* NaSnP [P63mc, hexagonal]: vdW-DF3-opt2 density 3.77 g/cm^3, formation energy ΔEcp relative to the most competing phases -39 meV atom⁻¹
* Ba(OCN)I [Pnma, orthorhombic]: r2SCAN+rVV10 density 4.39 g/cm^3, formation energy ΔEcp relative to the most competing phases 50 meV atom⁻¹, cohesive energy 5.37 eV atom⁻¹
* ScGaH [Cmcm, orthorhombic]: r²SCAN density 4.81 g/cm^3, formation energy ΔEcp relative to the most competing phases 57 meV atom⁻¹, cohesive energy 3.70 eV atom⁻¹, Fermi-level density of states 0.31 per eV per atom
* Th3In4 [R-3, rhombohedral]: GGA-PBE density 9.51 g/cm^3, formation energy ΔEcp relative to the most competing phases 49 meV atom⁻¹, cohesive energy 4.30 eV atom⁻¹, Fermi-level density of states 0.64 per eV per atom
* K4PdH4Te [I4/mmm, tetragonal]: r²SCAN density 2.50 g/cm^3, formation energy ΔEcp relative to the most competing phases 45 meV atom⁻¹, cohesive energy 2.48 eV atom⁻¹
* Tl4CuSe3 [R3m]: GGA-PBEsol density 8.56 g/cm^3, Fermi-level density of states 0.32 per eV per atom
* LiCaCd2 [Fm-3m, cubic]: GGA-PBEsol density 4.90 g/cm^3, Fermi-level density of states 0.62 per eV per atom
* NaLiTe [Pnma, orthorhombic]: r2SCAN+rVV10 density 3.62 g/cm^3, formation energy ΔEcp relative to the most competing phases -25 meV atom⁻¹, cohesive energy 2.92 eV atom⁻¹